Simulation summary

Crystal; Symmetry; Case; Theory; Remark; Result
Br-substituted, OH-terminated amorphous Al2O3 (rearranged, 0.9 OH nm⁻² replaced); -; A = 1.11 nm² per surface cell; r2SCAN+rVV10; one patch of a glass that a learned potential made; "mean Bader charge (added Br bonded to 1 Al) -0.80 e; mean Br-Al bond length (added Br bonded to 1 Al) 2.339 Å"
molybdenite (moly disulfide); P63/mmc; Mo-site Er, optimal growth conditions for doping, Er at -5.88 eV and Mo at -2.92 eV on a chemical-potential scale where the pure elements are 0; r2SCAN+rVV10 with HSE06 band edges; "the defect may not keep this charge in a larger cell; the guest's 4f shell is frozen; not checked against measurements"; formation energy with Fermi level at valence band top (charge +1) 4.06 eV
Cu_Hf defect in a free-standing 1T-HfS2 monolayer; -; -; rev-vdW-DF2; "a lower bound, as the guest's own compounds aren't counted; not checked against measurements"; "formation energy when neutral (Hf-rich, with Cu from fcc Cu) 6.51 eV; formation energy when neutral (S-rich, with Cu from fcc Cu) 1.79 eV"
nickel disilicide; Fm-3m; Si-site Co; PBEsol + defect scattering theory; "not checked against measurements; the real crystal may never be dilute in its defects; may not be converged with the cell's size"; residual resistivity in the dilute limit 19.2 μΩ cm per at.%
N_O in amorphous In-Ga-Zn-O (In:Ga:Zn = 3:2:1); -; O site, d(In–O) = 2.08, 2.13, 2.27 Å in the defect-free cell, EF = E_CBM, chemical potentials from ½N2 and ½O2; DFT (r2SCAN); "a learned potential made the glass; not checked against measurements, and a related check on crystals missed; a single hole may be bound too weakly; one site in one model"; formation energy (charge 0) 4.54 eV
beta-gallium sesquioxide; -; vacancy on the O sublattice, 3-coordinated O site next to two Ga_tet, net charge +2, [defect] = 1x10^20 cm^-3, free-carrier scattering not included, orientational average; HSE06 (partly with r2SCAN force constants) + T-matrix and Boltzmann transport; "the same calculation in r2SCAN missed its lab check on dopants that give free carriers; the defect's scattering is probably a little low; a lower structure may have been missed; this charge state may not be the stable one"; "lattice thermal conductivity at 200 K 18.0 W/(m K); lattice thermal conductivity at 400 K 9.41 W/(m K); lattice thermal conductivity at 600 K 6.56 W/(m K)"
a-Si3N4 with an areal density of 4.3 per nm² for NH2 and 4.3 per nm² for NH; -; reaction N-H* + Ru(cymene)(chd) → N-Ru(chd)(cymene·H)* (Ru(cymene)(chd) = (1,3-cyclohexadiene)(p-cymene)ruthenium), slab cell with a surface area of 1.16 nm²; ωB97M-V//r2SCAN+rVV10; "r2SCAN+rVV10 missed its lab check on barriers; a lower path may exist; crowded by its periodic images; its edge-sharing tetrahedra may be unusually reactive; one patch of a glass that a learned potential made; the saddle may be that of another motion; the slab has a lower form"; "activation barrier (from the adsorbed state) 2.03 eV; transition-state energy (relative to the separated reactants) 0.85 eV"
the gas-phase dissociative ionization e⁻ + CH3CF=CH2 → CH2=CF + CH3⁺ + 2 e⁻; -; parent molecule: 2-fluoropropene; B2GP-PLYP-D3(BJ)//ωB97X-D3(BJ); this method's mean absolute error is over its lab check's limit; thermochemical threshold energy at 0 K 14.26 eV
cation-deficient rocksalt Al0.67Sc0.33N with 18.8% Si and 6.25% compensating vacancies on the cation sublattice; -; zero external stress, random alloy modelled by one Al20Sc16Si9N48 SQS; HSE06 on r2SCAN+rVV10 geometries; the same calculation in r2SCAN+rVV10 missed its lab check; energy relative to the wurtzite phase 176.9 meV per formula unit
SiH* on Si-terminated PtSi(011) (axis setting b < a < c); -; lateral cell area: 1.58 nm²; rev-vdW-DF2; not checked against measurements; mean formation energy per adsorbate (12.0 per nm², against SiH4(g) and H2(g)) -0.32 eV
monoclinic Hf0.5Zr0.5O2, space group P21/c, doped with magnesium (3.12% of cation sites) and containing 1.56% compensating oxygen vacancies; -; zero external stress, random alloy modelled by one Zr16Hf15MgO63 SQS; hybrid DFT (HSE06); not checked against measurements; mean optical permittivity 4.33
dinickel silicide; Pnma; 0.2 at.% Si-rich; RPBE + transition-state theory with r2SCAN vibrations; "the same calculation in r2SCAN missed its lab check on diffusion in compounds; a lower path may exist"; "Arrhenius activation energy at 300 °C of the net-transport (not tracer) diffusivity of Ni (along a) 1.19 eV; log10 of the net-transport (not tracer) diffusivity of Ni in cm²/s at 100 °C (along a) -20.0; log10 of the net-transport (not tracer) diffusivity of Ni in cm²/s at 300 °C (along a) -14.3; log10 of the net-transport (not tracer) diffusivity of Ni in cm²/s at 400 °C (along a) -12.8"
Si dangling bond back-bonded to three O atoms near the interface of SiO2 on Si0.75Ge0.25(001) strained to Si; -; 3.6 Å into the amorphous SiO2 from interface 2, total charge 0, reaction: Si• + HF → Si-F + H; DFT (r2SCAN); "one path at one site in one model; the released atom ends up bonded, not free; not checked against measurements"; "energy of the initial state relative to the neutral dangling bond alone and HF in the gas -0.45 eV; energy of the transition state relative to the neutral dangling bond alone and HF in the gas 0.55 eV; reaction energy from separated reactants to separated products -1.05 eV"
monoclinic HfO2; P21/c; interstitial H next to interstitial N, net spin 1 μB at charge +1 and 0 μB at charge 0, in a metastable form at charge +1; HISS + one-dimensional multiphonon theory with HSE06 coupling; "one charge is never the lowest (negative U); the host also self-traps holes; from an extrapolated curve; such values missed their lab check badly, and real capture can be far faster"; direct multiphonon capture cross-section at 300 K (hole capture at charge 0) 2.6e-15 cm²
amorphous InGaZnO4 of low density (4.75 g/cm³); -; "O atom (bonded to 2 Ga and 1 Zn; 2.40 Å from the defect) at interstitial H (charge +1; as a hydroxyl; nearest metals Ga at 2.5 Å, In at 2.8 Å, In at 2.9 Å, In at 3.0 Å and In at 3.0 Å)"; LAK on r2SCAN geometries; "such values missed their lab check; a learned potential made the glass; includes a lasting rearrangement of the glass"; quadrupole coupling C_Q of ¹⁷O 5.00 MHz
AlMe2Cl adsorbed on α-cristobalite SiO2(101) with 4.9 F per nm²; -; molecular adsorbate, areal density 0.61 nm⁻²; ωB97M-V//r2SCAN+rVV10; not checked against measurements; adsorption energy (against half a free [AlMe2Cl]2 molecule) 0.04 eV
gaseous LaF3⁻; -; doublet, anion of: lanthanum trifluoride; ωB97X-D3(BJ); -; "harmonic wavenumber (mode 1 of 6 in ascending order) 112 cm-1; harmonic wavenumber (mode 2 of 6 in ascending order) 114 cm-1; harmonic wavenumber (mode 3 of 6 in ascending order) 116 cm-1; harmonic wavenumber (mode 4 of 6 in ascending order) 450 cm-1; harmonic wavenumber (mode 5 of 6 in ascending order) 451 cm-1; harmonic wavenumber (mode 6 of 6 in ascending order) 470 cm-1"
non-crystalline In–Ga–Zn oxide with [In]:[Ga]:[Zn] = 2:1:2; -; "In atom (bonded to 5 O; 2.74 Å from the defect) at interstitial H (charge -1; as a hydroxyl; nearest metals Zn at 2.6 Å, In at 2.7 Å, In at 2.7 Å, Zn at 2.9 Å and In at 2.9 Å)"; LAK on r2SCAN geometries; "such values missed their lab check, which had only other elements; a learned potential made the glass; it may ionize in a larger cell; metals trap two of the electrons, and in HSE06 such forms are almost never as stable as charge +1"; quadrupole coupling C_Q of ¹¹⁵In 229 MHz
the gas-phase dissociation AsH2(CF3)⁻ → AsH(CF3)⁻ + H; -; -; ωB97M-V//ωB97X-D3(BJ); "not checked against measurements; the ion is at best metastable"; dissociation energy at 0 K 0.90 eV
nickel; -; migration of the Ru(Ni)–v(Ni) pair, path: the lowest for long-range travel; RPBE; "a rival form or path lies close; this method missed its lab check"; "migration barrier at a hydrostatic volume change of -1.5% 1.341 eV; migration barrier at a hydrostatic volume change of +1.5% 1.298 eV; migration barrier at -2% biaxial strain in the (111) plane in the most favourable orientation 1.287 eV; migration barrier at +2% biaxial strain in the (111) plane in the most favourable orientation 1.203 eV; migration barrier at -1% strain under uniaxial stress along [100] in the most favourable orientation 1.286 eV; migration barrier at +1% strain under uniaxial stress along [100] in the most favourable orientation 1.240 eV"
zinc-blende AlAs; F-43m; O on As's site next to interstitial H, charge 0, Cs symmetry, local vibrational mode: the 5th highest of 10 found about its light atoms; DFT (r2SCAN); further local modes may be missing; "share of the mode's kinetic energy (on the defect's O) 0.51; share of the mode's kinetic energy (on an Al 1.88 Å from the defect's O, the higher in share of 2 such) 0.20; share of the mode's kinetic energy (on an Al 1.88 Å from the defect's O, the lower in share of 2 such) 0.20; angle of the motion from a ⟨100⟩ direction (for the defect's O) 21 degrees"
Al7InN8; Cm; N-site C, ordered alloy, Wyckoff position 2a, coordinated by 4 Al at an average distance of 1.92 Å; DD-RSH-CAM; this method missed its lab check on levels; "zero phonon line (electron capture at charge 0) 3.11 eV; relaxation energy (electron capture at charge 0) 0.80 eV; mean phonon energy (electron capture at charge 0) 76 meV; lower bound on the Huang Rhys factor (electron capture at charge 0) 10.6; classical barrier to nonradiative capture (electron capture at charge 0) 1.66 eV; emission peak if radiative (electron capture at charge 0) 2.31 eV"
thermal ALD of Rh on Rh(111) using CpRh(butadiene) followed by O2 and then CH3OH; -; doses: 10 Pa for 2 s then 100 Pa for 10 s then 100 Pa for 10 s, with 5 s purges; a mean-field microkinetic model on r2SCAN+rVV10//rev-vdW-DF2 (worse than guessing on published processes); "this model missed its lab check; the precursor already loosens a ligand as it lands; the model has no sink for the precursor's carbon, so any that stays limits growth; the slab's lower magnetic state isn't used"; lowest temperature of the ALD window (scanned from 50 to 400 °C) 225 °C
gas-phase dissociation Ti(NHMe)(OMe)3⁺ → Ti(NHMe)(OMe)2⁺ + OCH3; -; -; ωB97M-V//ωB97X-D3(BJ); not checked against measurements; dissociation energy at 0 K 2.85 eV